With DFT-PBEsol, we obtain for TiWN$_2$ (P$\bar{6}$m2) a density of states within about 0.2 eV of the Fermi level of 0.228 states/eV per atom, a mean Fermi velocity of 2.388 10⁵ m/s, a shear modulus (Hill average) of 244.0 GPa, a Young's modulus (Hill average) of 591.0 GPa, an elastic constant C11 of 662.1 GPa and an elastic constant C12 of 207.6 GPa.